With HSE06 hybrid DFT, we obtain for Au2MgGeS3Se (Cm, no. 8) a lattice constant a of 8.032 Å, a unit-cell parameter b of 7.919 Å, a unit cell dimension c of 7.043 Å, a density of 5.967 g cm⁻³, a mean NN distance of 2.310 Å and a Ge–neighbour distance averaged over the 4 closest atoms of 2.274 Å.
With r2SCAN meta-GGA, we obtain for LaYSc2Zn2In2 (P-4m2, no. 115) an average DOS within approximately ±0.4 eV of the Fermi level of 0.721 states/eV per atom, a Voigt–Reuss–Hill shear modulus of 29.84 GPa, an E_Hill of 77.34 GPa, a VRH Poisson's ratio of 0.296, a polycrystalline longitudinal sound velocity of 4.188 km s⁻¹ and a speed of sound (shear waves, polycrystal) of 2.255 km s⁻¹.
With DFT-LDA, we obtain for the Sb_S defect (4-fold site) in TiVS3 (P21/m, no. 11) (1 in 18) an average DOS within approximately ±0.4 eV of the Fermi level of 0.661 states/eV per atom.
With MACE-MPA-0 (machine-learned potential), we obtain for MgHfSn2 (R-3m) an enthalpy of formation of -0.2 eV atom⁻¹.